First-principles data

Calculations on the reaction In(HCOO)3* → In vacancy + In(HCOO)3(g) at a top In atom (originally bonded to 3 O and 3 F) on fluorinated bixbyite In2O3(111) with 3.4 F/nm² (1.78 nm² surface cell) with rev-vdW-DF2//r²SCAN+rVV10 (remark: not checked against measurements; a state may be metastable) yield a desorption energy of the etch product of 3.96 eV.